Calculated properties

compound & symmetry & case & functional & result \\
\hline
ScLuTi2O6 & P-3m1 & +2.4% biaxial strain in the (10-10) plane & vdW-DF-C09 & density of states N(E) averaged over approximately E$_F$ ± 0.2 eV 0.474 states/eV per atom; electron spin polarization in an energy window around E$_F$ 48.82 %; largest single-site spin moment (m$_{max}$) 0.370 Bohr magnetons \\
NbSSe & - & two-dimensional crystal & DFT (LDA) & density of states N(E) averaged over approximately E$_F$ ± 0.2 eV 0.885 states/eV per atom; average in-plane Young's modulus of the sheet 92.29 N/m \\